La3O [P6322] by DFT-r2SCAN → lowest optical phonon at the zone centre (negative if imaginary) 41.69 cm⁻¹
Si2Te [Cmcm] by r²SCAN+rVV10 → density of states within about 0.2 eV of the Fermi level 0.088 states/eV per atom
Cd2S2TeZn [P3m1], -0.75% uniaxial deformation along [1-100] by DFT-r2SCAN → lattice constant a 4.164 Å, lattice constant c 10.48 Å, density 5.059 g/cm³, mean distance to the nearest neighbour 2.528 Å, shortest distance from S to its first shell of neighbours 2.477 Å, longest distance from S to its first shell of neighbours 2.557 Å
Ga3Ge2RuSc3 [P-62m] by PBEsol+DMFT → largest lasting moment of a d shell in the paramagnet 0.000 μB, largest instantaneous moment of a d shell 1.438 μB, mass enhancement of the quasiparticles 1.020
Mo3S2Se4SnTe2 [P3m1] by HSE06+D3(BJ) (remark: doubtful: it includes the strain energy of another functional's geometry) → formation energy -0.6 eV/atom
SbTaZr2 [P4/mmm] by DFT-r2SCAN → density of states within about 0.2 eV of the Fermi level 0.514 states/eV per atom, mean Fermi velocity 4.497 10⁵ m/s
CrO4Sb [Cmmm] by CHGNet 0.3.0 (machine-learned potential) → bulk modulus 163 GPa
Ba2O6TlV [R-3] by DFT-r2SCAN (remark: doubtful: the cell is unstable against strain in DFT) → bulk modulus 145 GPa
MoSeTe [P3m1] by rVV10 → bulk modulus 44 GPa
Ga2Pu [P6/mmm], +2.25% biaxial strain parallel to (11-20), zero out-of-plane strain by DFT-r2SCAN → density of states within about 0.2 eV of the Fermi level 1.034 states/eV per atom, mean Fermi velocity 2.290 10⁵ m/s, spin polarisation near the Fermi level 50.03 %, largest spin moment on one atom 5.352 μB, energy relative to the unstrained cell 9.434 meV/atom, mean in-plane stress, positive in tension 3.490 GPa
CsHP [C2/m], at the lattice parameters of CsAsH by DFT-PBEsol → bulk modulus 8 GPa
Ag6Ba2In [P-3m1] by HISS → volume 26 Å³/atom
AgAu2Pb [Cmc21], (100) in-plane biaxial strain of -0.75% by MACE-MPA-0 (machine-learned potential) → volume 22 Å³/atom
Ag3Al5IrPt [P4mm] by MACE-MPA-0 (machine-learned potential) → formation energy -0.4 eV/atom
Al2CaTe4 [I422], (110) in-plane biaxial strain of +3% by DFT-HSE06 → lattice constant a 8.204 Å, lattice constant c 6.877 Å, density 4.341 g/cm³, mean distance to the nearest neighbour 2.755 Å, shortest distance from Te to its first shell of neighbours 2.635 Å, longest distance from Te to its first shell of neighbours 2.651 Å
GePdTi [P-62m], +1.6% uniaxial deformation along [0001] by AM05 → computed band gap 0.0 eV